Relaxed structures from a DFT study of Ti on Al's site at the threading screw (c-type) dislocation in AlN (P63mc)

They can include metastable forms and reference structures, such as a clean host or a free molecule. Learned potentials proposed many of the starting structures, and made any amorphous part.

The defect in the dipole's cell (Al335N336Ti, charge -2, net moment 1 μB), relaxed in r2SCAN:
672
Lattice="17.0646 -18.8737 2.4891 20.2065 18.8737 -2.4891 0 0 9.9566" pbc="T T T"
N 26.637 11.672 -1.428
N 15.819 14.355 -1.364
N 17.371 11.682 -1.344
N 20.453 11.697 -1.217
N 23.547 11.692 -1.245
N 18.896 14.414 -1.137
N 21.998 14.406 -1.078
Al 14.233 9.884 -1.019
Al 26.671 9.873 -0.872
Al 15.787 12.565 -0.852
Al 15.804 7.223 -0.805
Al 17.349 9.893 -0.766
N 20.438 17.115 -0.844
Al 25.123 7.18 -0.724
Al 20.451 9.894 -0.652
Al 23.561 9.889 -0.688
Al 25.116 12.58 -0.692
Al 18.902 7.195 -0.628
Al 22.011 7.192 -0.598
Al 18.89 12.598 -0.645
Al 22.003 12.59 -0.591
Al 17.317 15.297 -0.574
Al 17.349 4.505 -0.523
Al 23.577 4.492 -0.469
Al 20.457 4.499 -0.427
Al 20.44 15.286 -0.429
Al 28.406 1.513 -0.166
Al 18.907 1.811 -0.185
Al 22.019 1.805 -0.168
N 31.248 1.929 -0.151
N 4.913 4.509 -0.133
Al 1.798 0.886 0.047
Al 4.894 0.884 0.049
Al 17.322 -0.878 0.136
Al 20.439 -0.881 0.129
Al 35.957 0.888 0.076
N 9.318 2.089 0.089
N 7.976 4.617 0.074
Al 23.545 -0.882 0.181
Al 7.937 0.931 0.185
Al 32.762 0.961 0.16
N 32.836 4.542 0.16
Al 14.15 -0.91 0.253
Al 26.615 -0.923 0.39
N 9.597 7.202 0.403
Al 15.771 -3.577 0.523
Al 6.455 3.59 0.45
Al 25.09 -3.597 0.581
Al 11.029 1.456 0.591
N 11.15 4.509 0.59
N 11.153 9.879 0.554
N 29.782 -4.534 0.667
Al 29.661 -1.158 0.654
N 29.673 4.49 0.686
Al 12.679 -3.558 0.846
Al 31.319 3.545 0.836
Al 9.446 3.757 0.85
Al 7.979 6.34 0.8
N 12.708 7.196 0.773
Al 26.608 -6.346 0.918
N 28.181 7.192 0.892
N 14.259 9.887 0.882
N 7.963 -4.503 1.022
Al 28.122 -3.739 1.002
N 31.42 -1.883 0.988
N 12.842 1.944 1.023
N 26.629 9.876 1.028
N 15.806 12.593 1.044
N 9.538 -1.775 1.113
N 14.273 4.543 1.137
N 15.815 7.203 1.096
N 17.36 9.897 1.133
Al 11.128 -6.292 1.176
N 26.586 4.513 1.173
Al 11.116 6.29 1.176
N 25.071 7.197 1.172
N 20.447 9.899 1.249
N 23.537 9.9 1.213
N 25.086 12.596 1.211
Al 9.57 -8.998 1.316
Al 29.742 -6.312 1.27
N 4.894 -4.477 1.319
Al 29.777 6.271 1.276
N 18.9 7.183 1.273
N 21.991 7.187 1.304
Al 12.673 8.987 1.325
N 18.901 12.613 1.255
N 21.993 12.606 1.309
N 17.346 15.326 1.32
N 17.344 4.471 1.378
N 23.532 4.48 1.433
Al 8.011 -6.304 1.537
Al 9.554 -3.623 1.459
N 6.431 -1.775 1.487
N 34.378 -1.726 1.547
N 20.44 4.474 1.474
Al 28.221 8.98 1.47
Al 14.227 11.68 1.464
N 20.444 15.309 1.47
Al 31.286 -3.612 1.554
N 3.344 -1.767 1.631
N 15.752 1.749 1.63
N 27.945 1.834 1.63
Al 12.688 3.645 1.573
Al 14.231 6.334 1.598
Al 15.788 9.001 1.628
N 18.874 1.769 1.715
N 21.968 1.77 1.735
N 25.001 1.773 1.656
Al 28.152 3.669 1.688
Al 26.649 6.313 1.666
Al 25.1 8.99 1.728
Al 17.336 11.692 1.732
Al 26.649 11.653 1.656
Al 15.767 14.391 1.684
Al 17.334 6.295 1.837
Al 18.892 8.991 1.807
Al 21.998 8.994 1.844
Al 23.55 11.69 1.833
Al 6.468 -3.606 1.88
N 1.795 0.928 1.947
Al 20.444 6.295 1.94
Al 23.551 6.299 1.894
Al 20.44 11.695 1.859
Al 18.872 14.398 1.938
Al 3.353 -3.596 2.043
N 17.31 -0.929 2.032
N 20.433 -0.923 2.031
N 4.89 0.932 1.953
N 7.919 0.947 2.046
N 35.951 0.941 1.971
Al 15.766 3.604 1.955
Al 25.098 3.611 2.024
Al 21.993 14.387 1.999
N 23.545 -0.93 2.088
Al 32.759 -0.891 2.144
Al 10.74 -0.833 2.056
N 32.75 1.024 2.079
Al 18.881 3.601 2.115
Al 21.991 3.602 2.137
N 14.117 -0.957 2.172
Al 7.917 -0.885 2.152
Al 29.226 0.599 2.224
Al 14.086 0.962 2.24
Al 20.428 17.077 2.229
N 18.871 -14.37 2.302
N 18.878 -3.607 2.295
N 21.991 -3.611 2.321
Al 1.79 -0.906 2.333
Al 4.899 -0.909 2.292
N 26.63 -0.939 2.263
Al 35.935 -0.898 2.315
N 10.881 0.889 2.285
N 15.752 -14.361 2.384
N 15.758 -3.612 2.42
Al 17.304 0.911 2.376
Al 20.421 0.912 2.419
Al 23.502 0.914 2.435
Al 26.456 0.904 2.392
N 6.47 3.623 2.356
N 17.321 -11.68 2.498
N 20.429 -11.675 2.474
N 18.878 -8.984 2.524
N 17.323 -6.293 2.51
N 20.433 -6.291 2.463
N 25.101 -3.621 2.485
N 23.523 -11.647 2.6
N 15.772 -8.996 2.632
N 21.983 -8.976 2.563
N 23.546 -6.301 2.566
Al 3.35 1.781 2.637
N 14.207 -11.663 2.673
N 25.098 -9.001 2.747
N 14.215 -6.343 2.704
N 12.656 -3.705 2.744
Al 18.871 -1.777 2.708
Al 21.986 -1.782 2.735
Al 6.432 1.781 2.729
Al 34.396 1.79 2.709
N 9.558 3.679 2.703
N 31.298 3.727 2.732
N 8.025 6.319 2.699
Al 17.317 -15.291 2.835
Al 20.421 -15.296 2.824
N 26.645 -6.337 2.816
Al 15.74 -1.758 2.772
N 29.734 -1.095 2.76
N 12.641 -8.991 2.882
Al 20.431 -4.475 2.948
N 28.181 -3.706 2.878
Al 25.091 -1.787 2.875
Al 4.91 4.482 2.942
Al 14.208 -15.281 2.983
Al 18.877 -12.596 3.014
N 11.07 -11.676 2.984
Al 17.329 -4.473 2.995
Al 23.532 -4.484 3.043
Al 9.506 1.812 2.972
Al 15.776 -12.59 3.11
Al 21.971 -12.591 3.067
Al 17.336 -9.896 3.141
Al 20.428 -9.887 3.109
Al 18.883 -7.181 3.086
Al 21.976 -7.178 3.119
N 11.082 -6.305 3.075
N 11.163 6.256 3.078
Al 23.513 -9.877 3.229
N 9.53 -8.99 3.214
Al 15.794 -7.203 3.205
N 29.776 -6.306 3.171
Al 14.248 -4.543 3.204
Al 28.196 -1.878 3.245
Al 31.373 1.979 3.248
Al 7.988 4.504 3.201
Al 32.898 4.551 3.206
N 29.741 6.321 3.175
N 12.709 8.962 3.226
Al 14.232 -9.884 3.318
Al 25.068 -7.207 3.301
Al 26.599 -4.535 3.324
N 9.411 -3.739 3.34
Al 12.726 -1.975 3.338
Al 12.673 -12.572 3.352
N 7.95 -6.335 3.438
N 28.188 8.991 3.37
N 14.265 11.662 3.363
Al 26.632 -9.888 3.483
Al 12.676 -7.2 3.478
N 31.312 -3.557 3.458
N 12.682 3.465 3.489
N 28.082 3.8 3.546
N 14.252 6.262 3.492
Al 9.569 7.174 3.475
N 15.811 8.971 3.526
Al 11.119 -9.896 3.616
Al 28.185 -7.2 3.597
N 26.599 6.346 3.569
N 25.075 9.001 3.629
Al 11.122 9.874 3.634
N 17.368 11.674 3.629
N 26.63 11.673 3.557
N 15.841 14.361 3.572
Al 11.095 -4.502 3.656
N 10.976 -1.444 3.698
Al 11.084 4.455 3.685
N 17.353 6.267 3.736
N 18.907 8.975 3.706
N 21.994 8.987 3.746
N 23.542 11.703 3.734
Al 9.563 -7.206 3.828
Al 29.729 -4.516 3.753
N 6.42 -3.577 3.79
N 29.643 1.407 3.755
N 15.795 3.561 3.846
Al 29.77 4.535 3.753
N 20.447 6.274 3.84
N 23.534 6.283 3.797
N 20.451 11.695 3.761
N 18.901 14.406 3.841
N 3.333 -3.57 3.944
N 25.08 3.584 3.935
Al 12.662 7.177 3.863
N 22.001 14.409 3.901
N 7.916 -0.868 4.006
N 18.892 3.574 4.013
N 21.987 3.575 4.037
Al 28.22 7.202 3.961
Al 14.227 9.876 3.961
Al 7.963 -4.59 4.144
Al 31.096 -1.746 4.117
N 32.78 -0.832 4.06
Al 26.662 9.881 4.11
Al 15.791 12.568 4.112
N 20.452 17.113 4.132
Al 9.314 -2.054 4.152
N 1.787 -0.877 4.233
N 4.88 -0.875 4.192
N 35.943 -0.867 4.21
N 14.137 0.859 4.169
N 26.544 0.872 4.237
Al 27.972 2.058 4.242
Al 14.193 4.47 4.18
Al 15.776 7.185 4.171
Al 17.34 9.882 4.209
N 17.319 0.875 4.268
N 20.433 0.882 4.319
N 23.524 0.884 4.338
Al 26.616 4.61 4.303
Al 18.887 7.189 4.349
Al 25.091 7.226 4.26
Al 20.444 9.894 4.326
Al 23.55 9.903 4.293
Al 18.89 12.591 4.332
Al 25.115 12.588 4.288
Al 4.897 -4.497 4.397
Al 21.995 7.198 4.382
Al 22 12.594 4.388
Al 17.328 15.286 4.407
Al 12.496 1.726 4.476
N 3.384 1.812 4.537
Al 17.317 4.493 4.454
Al 23.547 4.505 4.507
Al 20.444 15.285 4.548
Al 6.444 -1.8 4.61
N 18.897 -1.806 4.608
N 22.014 -1.808 4.636
Al 34.329 -1.779 4.595
N 6.516 1.81 4.632
Al 15.718 1.799 4.646
N 34.492 1.853 4.595
Al 20.438 4.499 4.55
N 17.316 -15.253 4.735
N 20.426 -15.259 4.725
Al 3.344 -1.803 4.712
N 15.8 -1.818 4.672
N 20.446 -4.493 4.849
N 25.149 -1.812 4.777
Al 18.866 1.807 4.785
Al 21.981 1.812 4.822
Al 25.078 1.821 4.795
N 9.694 1.893 4.829
N 4.942 4.5 4.845
N 14.202 -15.23 4.877
N 18.881 -12.573 4.914
N 17.333 -4.499 4.895
N 23.564 -4.501 4.947
N 15.768 -12.561 5.009
N 21.986 -12.57 4.967
N 17.334 -9.888 5.041
N 20.438 -9.88 5.01
N 18.888 -7.188 4.987
N 21.996 -7.186 5.02
Al 1.825 0.887 5.025
Al 4.94 0.88 5.037
Al 36.008 0.894 5.043
Al 17.31 -17.087 5.132
N 23.541 -9.881 5.128
N 15.792 -7.217 5.103
N 14.258 -4.601 5.101
Al 17.344 -0.88 5.108
Al 20.448 -0.881 5.108
Al 8.146 0.934 5.12
N 31.646 2.165 5.063
N 8.063 4.518 5.092
N 32.942 4.66 5.099
N 12.66 -12.514 5.241
N 14.217 -9.865 5.215
N 25.102 -7.215 5.198
N 26.66 -4.541 5.214
N 12.882 -2.058 5.177
N 28.312 -1.848 5.15
Al 23.564 -0.878 5.162
Al 32.984 0.967 5.185
Al 14.28 -0.923 5.266
Al 26.716 -0.879 5.312
Al 18.876 -14.394 5.38
N 26.666 -9.902 5.383
N 12.651 -7.202 5.379
Al 18.889 -3.574 5.373
Al 21.995 -3.576 5.399
Al 6.485 3.576 5.442
N 9.614 7.186 5.372
Al 15.775 -14.387 5.463
N 11.093 -9.877 5.516
N 28.225 -7.217 5.497
Al 20.437 -6.273 5.541
Al 15.784 -3.589 5.487
Al 29.971 1.516 5.543
N 11.156 9.869 5.532
Al 17.337 -11.692 5.577
Al 20.429 -11.688 5.552
Al 18.886 -8.982 5.601
Al 21.979 -8.978 5.643
Al 17.341 -6.279 5.584
Al 23.538 -6.282 5.646
N 11.079 -4.512 5.558
N 29.796 -4.533 5.647
Al 25.098 -3.581 5.572
Al 11.166 -1.322 5.632
N 11.203 4.493 5.582
N 29.762 4.52 5.641
Al 14.241 -11.665 5.746
Al 23.517 -11.681 5.687
Al 15.799 -8.995 5.712
N 9.532 -7.201 5.729
Al 25.08 -9.001 5.826
Al 14.262 -6.339 5.794
Al 9.586 3.528 5.777
Al 8.02 6.286 5.77
N 12.711 7.186 5.759
Al 26.631 -6.314 5.89
Al 12.765 -3.744 5.88
Al 28.181 -3.603 5.908
Al 31.479 3.802 5.871
N 28.192 7.2 5.864
N 14.262 9.874 5.859
Al 12.68 -8.99 5.959
N 7.965 -4.54 6.046
N 9.376 -1.927 5.97
N 26.642 9.894 6.009
N 15.837 12.547 6.014
Al 11.129 -11.67 6.068
Al 11.124 -6.301 6.138
N 31.357 -1.818 6.122
N 28.166 1.9 6.096
N 14.291 4.5 6.063
N 15.82 7.191 6.066
N 17.37 9.879 6.109
N 26.637 4.526 6.202
Al 11.119 6.272 6.16
N 25.089 7.2 6.161
N 20.455 9.895 6.228
N 23.545 9.903 6.193
N 18.912 12.602 6.235
N 25.099 12.607 6.188
Al 9.572 -8.99 6.291
Al 29.736 -6.306 6.259
N 4.894 -4.468 6.298
Al 29.787 6.29 6.256
N 18.909 7.179 6.25
N 22.001 7.184 6.283
Al 12.676 8.979 6.305
N 22.002 12.606 6.288
N 17.367 15.306 6.315
N 12.815 1.79 6.364
N 17.358 4.479 6.357
N 23.558 4.468 6.409
Al 28.228 8.988 6.448
Al 14.237 11.667 6.435
N 20.46 15.308 6.447
Al 8.009 -6.329 6.536
Al 9.554 -3.651 6.501
Al 31.316 -3.651 6.501
N 34.413 -1.756 6.498
N 6.469 -1.741 6.509
N 15.855 1.778 6.547
N 20.458 4.472 6.452
N 3.358 -1.763 6.615
Al 12.714 3.646 6.555
Al 28.228 3.622 6.643
Al 14.241 6.305 6.551
Al 15.791 8.99 6.601
Al 26.673 11.683 6.633
Ti 29.761 -0.964 6.744
N 18.914 1.771 6.687
N 22.022 1.769 6.721
N 25.165 1.75 6.692
Al 26.673 6.323 6.673
Al 25.112 8.998 6.71
Al 17.355 11.666 6.712
Al 15.823 14.308 6.693
Al 17.342 6.297 6.816
Al 18.901 8.984 6.785
Al 22.006 8.992 6.823
Al 20.451 11.691 6.838
Al 23.563 11.694 6.811
Al 6.474 -3.594 6.858
N 1.83 0.929 6.925
N 4.945 0.935 6.933
N 36.016 0.942 6.946
Al 15.789 3.611 6.929
Al 20.453 6.292 6.919
Al 23.564 6.293 6.872
Al 18.895 14.388 6.918
N 17.347 -17.052 7.028
Al 3.357 -3.592 7.026
N 17.346 -0.926 7.015
N 20.459 -0.922 7.009
N 8.151 0.998 7.037
N 33.016 0.971 7.037
Al 25.136 3.607 7.016
Al 22.008 14.387 6.977
Al 8.097 -0.922 7.11
N 14.268 -0.935 7.138
N 23.585 -0.928 7.059
Al 32.879 -0.859 7.134
Al 11.615 0.603 7.13
N 30.293 0.688 7.092
Al 18.899 3.603 7.089
Al 22.014 3.601 7.122
N 26.784 -0.946 7.233
Al 14.388 0.902 7.244
Al 20.451 17.077 7.209
N 18.89 -14.37 7.28
N 18.891 -3.606 7.274
N 22.003 -3.607 7.299
Al 1.804 -0.905 7.312
Al 4.928 -0.906 7.278
Al 35.956 -0.898 7.285
Al 26.833 0.989 7.35
N 6.494 3.625 7.337
N 15.785 -14.35 7.362
N 20.441 -6.292 7.442
N 15.776 -3.616 7.393
Al 17.367 0.916 7.359
Al 20.463 0.913 7.397
Al 23.593 0.915 7.409
N 17.335 -11.675 7.476
N 20.442 -11.679 7.454
N 18.886 -8.984 7.502
N 21.993 -8.984 7.542
N 17.333 -6.294 7.486
N 23.552 -6.3 7.546
N 25.117 -3.612 7.469
N 23.548 -11.68 7.583
N 14.237 -11.625 7.646
N 15.784 -8.983 7.611
N 11.165 -1.11 7.607
Al 3.382 1.782 7.612
N 25.102 -9.014 7.723
N 14.228 -6.331 7.693
N 12.693 -3.717 7.747
Al 18.897 -1.777 7.688
Al 22.013 -1.776 7.711
Al 6.51 1.771 7.667
Al 34.486 1.798 7.731
N 9.614 3.691 7.678
N 31.339 3.678 7.715
N 8.036 6.335 7.661
Al 17.338 -15.289 7.815
Al 20.441 -15.297 7.802
N 26.646 -6.364 7.782
N 28.187 -3.752 7.8
Al 15.795 -1.777 7.785
Al 25.14 -1.756 7.824
N 12.649 -8.98 7.86
Al 20.441 -4.475 7.926
Al 4.922 4.476 7.924
Al 14.244 -15.265 7.951
Al 18.888 -12.596 7.993
Al 21.983 -12.601 8.048
N 11.092 -11.654 7.973
N 11.087 -6.293 8.041
Al 17.341 -4.476 7.97
Al 23.541 -4.477 8.024
Al 31.442 1.813 7.965
Al 15.79 -12.579 8.085
Al 17.343 -9.891 8.12
Al 20.434 -9.89 8.088
Al 18.889 -7.181 8.065
Al 21.982 -7.181 8.097
Al 12.718 -1.883 8.11
Al 8.009 4.528 8.136
N 11.162 6.304 8.061
Al 23.524 -9.897 8.206
N 9.535 -8.974 8.193
Al 15.804 -7.196 8.19
N 29.776 -6.323 8.158
Al 14.272 -4.53 8.221
Al 9.55 1.948 8.223
Al 32.905 4.511 8.227
N 29.735 6.245 8.158
N 12.714 8.98 8.205
Al 12.721 -12.508 8.343
Al 14.246 -9.862 8.299
Al 25.068 -7.221 8.275
Al 26.602 -4.573 8.277
N 28.193 8.965 8.349
N 14.27 11.664 8.335
N 7.989 -6.28 8.43
N 31.417 -3.73 8.384
N 9.56 -3.556 8.396
Al 28.069 -2.036 8.401
N 12.825 3.762 8.411
Al 26.634 -9.903 8.458
Al 12.681 -7.191 8.452
N 29.813 -1.418 8.538
N 14.299 6.334 8.452
Al 9.565 7.191 8.457
N 15.825 8.994 8.502
Al 11.124 -9.88 8.599
Al 28.185 -7.212 8.58
N 28.204 3.422 8.552
N 26.649 6.253 8.565
N 25.093 8.974 8.607
Al 11.121 9.874 8.612
Al 11.155 -4.509 8.655
Al 29.756 -4.525 8.722
N 6.45 -3.559 8.749
N 11.293 1.358 8.71
Al 29.788 4.423 8.745
Al 11.139 4.516 8.655
N 17.368 6.281 8.718
N 18.914 8.979 8.687
N 22.001 8.982 8.723
Al 9.577 -7.192 8.818
N 15.824 3.584 8.839
N 20.458 6.274 8.818
N 23.549 6.267 8.77
Al 12.68 7.199 8.828
N 3.351 -3.569 8.924
N 25.101 3.552 8.905
N 8.095 -0.851 9.016
N 32.913 -0.853 8.995
N 18.914 3.576 8.989
N 22.008 3.573 9.019
Al 28.235 7.169 8.952
Al 8.039 -4.489 9.095
Al 31.483 -2.005 9.117
Al 9.806 -1.746 9.095
N 14.364 0.871 9.088
N 1.807 -0.877 9.211
N 4.926 -0.875 9.171
N 35.975 -0.868 9.187
Al 12.951 2.05 9.16
Al 26.718 4.445 9.244
Al 14.282 4.6 9.191
N 26.731 0.826 9.279
N 17.375 0.884 9.259
N 20.462 0.881 9.295
N 23.57 0.869 9.298
Al 4.927 -4.486 9.372
Al 6.54 -1.794 9.539
N 3.348 1.814 9.509
N 18.882 -1.805 9.589
N 21.999 -1.809 9.612
Al 34.394 -1.781 9.598
N 6.426 1.831 9.558
N 34.393 1.826 9.634
N 17.333 -15.252 9.716
N 20.442 -15.258 9.701
Al 3.374 -1.801 9.685
N 15.749 -1.808 9.686
N 25.1 -1.826 9.725
Al 15.814 1.813 9.69
Al 25.16 1.793 9.716
N 20.437 -4.493 9.827
N 14.226 -15.234 9.856
N 18.883 -12.57 9.893
N 21.99 -12.574 9.948
N 17.318 -4.494 9.873
N 23.55 -4.508 9.924
N 15.772 -12.557 9.985
N 17.329 -9.881 10.02
N 20.435 -9.88 9.988
N 18.88 -7.185 9.966
N 21.988 -7.188 9.997
N 12.607 -1.876 9.973
Al 17.345 -17.086 10.114
N 23.535 -9.883 10.103
N 15.773 -7.198 10.087
N 14.209 -4.531 10.111
N 12.666 -12.544 10.239
N 14.212 -9.869 10.198
N 25.086 -7.232 10.174
N 26.623 -4.607 10.177
N 28.023 -2.07 10.223
Al 15.786 -14.38 10.438
Al 18.887 -14.392 10.358
N 26.662 -9.894 10.36
N 12.64 -7.201 10.352
Al 18.88 -3.573 10.352
Al 21.987 -3.577 10.377
Al 20.431 -11.689 10.531
N 11.087 -9.896 10.497
N 28.219 -7.221 10.481
Al 20.431 -6.273 10.519
N 11.072 -4.516 10.548
Al 17.337 -11.687 10.555
Al 18.883 -8.98 10.58
Al 21.975 -8.979 10.619
Al 17.332 -6.274 10.566
Al 23.53 -6.286 10.621
Al 14.24 -11.672 10.733
Al 23.519 -11.68 10.657
Al 15.789 -8.985 10.692
N 9.536 -7.202 10.716
Al 25.071 -9.007 10.804
Al 14.232 -6.301 10.768
Al 12.673 -8.992 10.938
Al 11.118 -11.701 11.044
N 17.308 -17.057 12.014
